* Hf3PAs [#63]: HISS electronic density of states near the Fermi level (within about 0.4 eV) 0.309 states/eV per atom
* CaSn2Te3 [#164], (10-10) facet, 3.9 Å film: r2SCAN ionization potential (IP) 4.84 eV
* Mg11CrSi12O36 [Imm2]: PBEsol+DMFT largest persistent d-electron local moment in the paramagnet 3.878 Bohr magnetons, largest instantaneous d-electron local moment 3.922 Bohr magnetons
* ReSTe [#2]: rVV10 formation enthalpy -0.33 eV/atom
* Y2RhCoC [#123], neutral vacancy on the Co sublattice (V_Co), 30-atom cell, from the pure elements: MS1 (remark: doubtful: it includes the strain energy of another functional's geometry) E_f 2.83 eV
* InSbSnS [#160]: SevenNet-l3i5 (machine-learned potential) atomic volume 32.5 Å³/atom
* K2NaGaAs2, slab model of the (010) surface, about 7 Å thick: PBEsol electron affinity χ 1.43 eV
* dipalladium silicide (Pd2Si) [#129]: LDA electronic density of states near the Fermi level (within about 0.4 eV) 0.185 states/eV per atom
* Ga4Al3Sb7 [P1], Zn substituting for Al (site 1 of 2), 1 in 6: HSE06 theoretical widest DOS gap near the Fermi level EF 1.045 eV, theoretical energy separation between the highest filled and lowest empty states 0.000 eV
* chalcopyrite copper aluminium ditelluride, P-for-Cu substitution (P_Cu), 1 in 8: LDA (remark: doubtful: it includes the strain energy of another functional's geometry) substitution energy 2.09 eV
* Hf3Zr3AuSb2 [#157]: MS0 electronic density of states near the Fermi level (within about 0.4 eV) 0.623 states/eV per atom
* Pb3SnSe4 [#139], (100) facet, 12.1 Å film: BEEF-vdW (remark: doubtful: it includes the strain energy of another functional's geometry) surface energy γ 0.19 J/m2
* Fe2Co7Al3 [#71]: PBEsol Hill-averaged Poisson ratio 0.287, polycrystalline longitudinal sound velocity 6.728 km s⁻¹, transverse sound velocity vt of the polycrystalline aggregate 3.678 km s⁻¹, Debye temperature (elastic) 548.0 K
* MgBeSn2P4 [I-4], Zn substituting for Mg, 1 in 4: HSE06 theoretical widest DOS gap near the Fermi level EF 1.925 eV, theoretical energy separation between the highest filled and lowest empty states 1.925 eV
* YAu6Al [C2/m], (010) surface, 10.8 Å film: SG4 (remark: doubtful: it includes the strain energy of another functional's geometry) surface energy γ 1.23 J/m2
* Cd2Hg2Se3Te [#1], Ga-for-Hg substitution (Ga_Hg) (next to 2 Se and 2 Te), 1 in 8: r2SCAN cell parameter a 4.434 angstrom, unit-cell edge length b 7.646 angstrom, lattice parameter c 7.654 angstrom, average nearest-neighbor distance at the 4-coordinate dopant site 2.541 angstrom, ΔV_atom/V_atom -0.311 %
* Y2MnSi2 [#12], neutral Si-on-Mn antisite (Si_Mn), 30-atom cell: PBEsol average outward displacement of the defect's nearest neighbors 0.048 angstrom, greatest distance moved by any host atom 0.221 angstrom
* CrTiZrN3 [I4mm]: r2SCAN electronic density of states near the Fermi level (within about 0.4 eV) 0.359 states/eV per atom, spin polarization near EF -3.10 %, largest local spin magnetic moment μ_spin 2.604 Bohr magnetons
* Ba8Zn4N4SbAs2P [Cm]: PET-OMat-S (machine-learned potential) bulk elastic modulus 41 GPa
* ordered Sr0.5Ca2.5Mg2 [#123], (110) facet, 11.1 Å film: PBEsol electronic density of states near the Fermi level (within about 0.2 eV) 1.109 states/eV per atom
* Sc2ZrGa2, slab model of the (101) surface, about 12 Å thick (on the ordered crystal's own axes), with Al for the outermost Ga: HSE06 theoretical bandgap 0.00 eV
* MgYAg2 [P4/mmm]: HSE12s theoretical bandgap 0.00 eV
* MgTiZn6 [P4/mmm], neutral Mg-on-Ti antisite, 32-atom cell, from the pure elements: r2SCAN-L (remark: doubtful: it includes the strain energy of another functional's geometry) E_f 0.59 eV
* copper(II) tantalate (CuTa2O6) [#2]: r2SCAN+rVV10 (remark: not the ground state) total magnetic moment per atom 0.11 Bohr magnetons per atom
* Sc2HfRh9 [#123], Lu-for-Sc substitution (Lu_Sc), 1 in 8: HISS electronic density of states near the Fermi level (within about 0.4 eV) 0.549 states/eV per atom
* NiAl6 [P-1]: PBEsol atomic volume 15.3 Å³/atom
* Mg3La, slab model of the (0001) surface, about 8 Å thick, with Cd for the outermost La: HSE06 (remark: doubtful) electronic density of states near the Fermi level (within about 0.2 eV) 0.381 states/eV per atom
* Ti6SnGePt [#174]: MGGAC electronic density of states near the Fermi level (within about 0.4 eV) 0.896 states/eV per atom
* C14 TiCr2 [#194]: HSE06 electronic density of states near the Fermi level (within about 0.4 eV) 0.444 states/eV per atom
* KGaCr2O8 [#12], neutral vacancy on the O sublattice (V_O) (site 1 of 3), 36-atom cell, from the pure elements: r2SCAN (remark: doubtful) E_f 3.68 eV
* PdSn5 [#69]: r2SCAN electronic density of states near the Fermi level (within about 0.4 eV) 0.432 states/eV per atom
* O1-NiO2 [P-3m1], Ru substituting for Ni, 1 in 9: optB88-vdW net μ_spin per cell 2 Bohr magnetons, largest local spin magnetic moment μ_spin 1.299 Bohr magnetons